Compound	Case	Method	Remark	Screening function at an interatomic distance of 0.35 Å	Screening function at an interatomic distance of 0.4 Å	Screening function at an interatomic distance of 0.45 Å	Screening function at an interatomic distance of 0.5 Å	Screening function at an interatomic distance of 0.6 Å	Screening function at an interatomic distance of 0.7 Å
pair of neutral N and Cr atoms in vacuum	lowest state found, V(r)/(Z_1Z_2e²/4πε_0r)	scalar-relativistic r2SCAN	not checked against measurements	0.145	0.119	0.0983	0.0798	0.0509	0.0315